crystal, case, theory, remark, result
interstitial O at the coincidence interface of Al-terminated θ-CuAl2(001) with O-terminated α-quartz SiO2(0001), "one solute atom per 1.08 nm², matched at 3:5 surface cells, rotated by 15°, SiO2 strained by 3.5% and -0.4%", DFT (PBEsol), "the same calculation in r2SCAN missed its lab check; an idealized interface, with no sites tried inside the SiO2; the partner has distorted; the conductor would break within itself first; the fracture surfaces are metastable; the bare oxygen-rich face may have a lower form", Rice-Wang change in the work of separation per solute atom (negative if embrittling) (solute on the CuAl2 fracture surface) 0.29 eV
Mg at a Σ = 13 (510)[001] symmetric tilt GB in face-centred cubic Al, 1 solute atom per 1.22 nm², DFT (PBEsol), only its sign in r2SCAN was checked against measurements, Rice-Wang change in the work of separation per solute atom (negative if embrittling) (solute left where the cleavage finds it) 0.23 eV
Ni replacing Sc at the coincidence interface of Al3Sc(111) with O-terminated α-quartz SiO2(0001), "A = 0.87 nm² per solute, coincidence lattice of 3:4 surface meshes, azimuthal rotation 30°, SiO2 strained by 1.7% and 1.7%", r2SCAN meta-GGA, "this method missed its lab check; an idealized interface, with no sites tried inside the SiO2; the partner has distorted; a lower structure may exist; the conductor would break within itself first; the fracture surfaces are metastable; the bare oxygen-rich face may have a lower form", Rice-Wang change in the work of separation per solute atom (negative if embrittling) (solute on the Al3Sc fracture surface) -0.41 eV; change in the work of separation per area (solute on the Al3Sc fracture surface) -0.08 J/m²
Mo substituting for Si at the Σ5 (310)[001] symmetric tilt grain boundary in fluorite NiSi2, one solute atom per 0.92 nm², r2SCAN meta-GGA, not checked against measurements; may depend strongly on the coverage; the fracture surfaces are metastable; the cut leaves faces that lie above the crystal's plain ones, "Rice-Wang change in the work of separation per solute atom (negative if embrittling) (solute at its most stable site on either fracture surface) 0.57 eV; change in the work of separation per area (solute at its most stable site on either fracture surface) 0.10 J/m²; free-surface segregation energy from its most stable form, off the lattice sites beside an empty Si site, in bulk NiSi2 (negative if bound) (solute at its most stable site on either fracture surface) 0.05 eV"
P replacing Al at the coincidence heterointerface of RuAl(110) and the Ta-terminated (0001) face of WC-prototype TaN, "A = 1.51 nm² per solute, coincidence lattice of 6:10 surface meshes, azimuthal rotation 24.7°, TaN strained by 1.6% and -0.5%", DFT (PBEsol), "the same calculation in r2SCAN missed its lab check; an idealized interface, with no sites tried inside the TaN; the conductor would break within itself first", Rice-Wang change in the work of separation per solute atom (negative if embrittling) (solute on the RuAl fracture surface) -0.01 eV
C at the Mo(110)/α-quartz SiO2(0001) coincidence interface with O-terminated SiO2, "A = 1.19 nm² per solute, coincidence lattice of 17:6 surface meshes, azimuthal rotation 4.7°, SiO2 strained by -0.9% and -4.3%", DFT (PBEsol), "the same calculation in r2SCAN missed its lab check; an idealized interface, with no sites tried inside the SiO2; the partner has distorted; the conductor would break within itself first; the fracture surfaces are metastable; the bare oxygen-rich face may have a lower form", Rice-Wang change in the work of separation per solute atom (negative if embrittling) (solute on the Mo fracture surface) -0.37 eV
interfacial Ni in the Ir(111)/N-TiN(111) coincidence interface (N-terminated TiN), "A = 1.02 nm² per solute, coincidence lattice of 16:13 surface meshes, azimuthal rotation 13.9°, TiN strained by 0.8% and 0.8%", DFT (PBEsol), "the same calculation in r2SCAN missed its lab check; an idealized interface, with no sites tried inside the TiN", Rice-Wang change in the work of separation per solute atom (negative if embrittling) (solute on the Ir fracture surface) -0.85 eV
Sb at the (530)[001] Σ17 symmetric tilt GB in bcc Mo, 1 solute atom per 0.87 nm², RPBE, only its sign in r2SCAN was checked against measurements, Rice-Wang change in the work of separation per solute atom (negative if embrittling) (solute at its most stable site on either fracture surface) -2.48 eV
Ru segregant at the N-terminated Mo(110)/TiN(111) coincidence interface, "A = 0.98 nm² per solute, coincidence lattice of 14:13 surface meshes, azimuthal rotation 0.8°, TiN strained by 0.2% and -2.7%", RPBE, "the same calculation in r2SCAN missed its lab check; an idealized interface, with no sites tried inside the TiN; the fracture surfaces are metastable", Rice-Wang change in the work of separation per solute atom (negative if embrittling) (solute on the TiN fracture surface) 0.52 eV
Ru substituting for W at the coincidence interface of tetragonal WSi2(110) with Ti-terminated TiN(111), "one solute atom per 0.71 nm², matched at 4:9 surface cells, rotated by 0.2°, TiN strained by 1.2% and 0.4%", DFT (PBEsol), "the same calculation in r2SCAN missed its lab check; an idealized interface, with no sites tried inside the TiN; the conductor would break within itself first", Rice-Wang change in the work of separation per solute atom (negative if embrittling) (solute on the TiN fracture surface) 2.37 eV
hcp Ru (10-13)[1-210] symmetric tilt grain boundary containing Zr, 1 solute atom per 0.67 nm², RPBE, only its sign in r2SCAN was checked against measurements, Rice-Wang change in the work of separation per solute atom (negative if embrittling) (solute at its most stable site on either fracture surface) -0.50 eV
Ta at a Σ = 13 (510)[001] symmetric tilt GB in face-centred cubic Cu, 1 solute atom per 0.98 nm², DFT (PBEsol), only its sign in r2SCAN was checked against measurements, Rice-Wang change in the work of separation per solute atom (negative if embrittling) (solute left where the cleavage finds it) 1.73 eV